DFT results

We ran PBEsol on InGa3Sb4 in P-4m2 and found that its K0 is 49 GPa.